{"compound": "TiN(111), with a full layer of NH in the places of the next N", "system": "MoF6 adsorbed, 0.93 nm² cell", "method": "r2SCAN+rVV10", "remark": "crowded by its periodic images; the adsorbed molecule is an ion", "shortest adsorbate–surface F–H distance (F of the adsorbate, H of the surface) [Å]": 2.14, "maximum relative elongation of the molecule's Mo–F bonds on adsorption [%]": 6, "Q_Bader(adsorbate) [e]": -0.92}